With DFT (r2SCAN), we obtain for Sc3CSe in Cmcm a 44 component of the elastic stiffness tensor in Voigt notation of 71.5 GPa, a 55 component of the elastic stiffness tensor in Voigt notation of 78.7 GPa and a 66 component of the elastic stiffness tensor in Voigt notation of 82.9 GPa.